## CaCdSn2P4 (I-4, #82)
HSE06 hybrid DFT results
theoretical Eg: 1.49 eV

## CaAgSiGe2 (I4mm, #107)
r2SCAN meta-GGA results
ρλ along the c-axis: 76.18 10⁻¹⁶ Ω m²

## ordered Zr0.5Ti0.5Si (Amm2, #38)
HSE06 hybrid DFT results
DOS near EF (about ±0.2 eV): 0.248 states/eV per atom
average electron speed at the Fermi level: 4.595 10⁵ m/s
G_Hill: 97.31 GPa
Hill Young's modulus EH: 241.5 GPa
isotropic Poisson ratio (VRH): 0.241
polycrystalline longitudinal sound velocity: 7.525 km/s

## ordered InP0.5As0.5 (P3m1, #156), -1.2% (0001) biaxial strain
r2SCAN meta-GGA results
a-axis lattice constant: 4.188 angstrom
c-axis lattice parameter: 14.02 angstrom
density: 5.233 g cm⁻³
mean nearest-neighbour (NN) spacing: 2.576 angstrom
d_min(P–first shell): 2.561 angstrom
maximum first-shell bond length around phosphorus: 2.566 angstrom

## Cs2RbKCl2F2 (P2/m, #10)
DFT (PBEsol) results
E_form: -2.24 eV per atom

## Mg5Y (P2/m, #10)
HSE06 hybrid DFT results
V/N: 24.6 Å³ per atom

## wurtzite beryllium telluride, under an applied pressure of 2 GPa
mTASK results
theoretical smallest valence-to-conduction band gap at the same k-point: 4.234 eV
experiment: BeTe (F-43m) at ambient pressure: smallest direct gap = 4.1 eV (298 K)

## NbRhNi (P6_3/mmc, #194)
DFT-LDA results
E_form: -0.39 eV per atom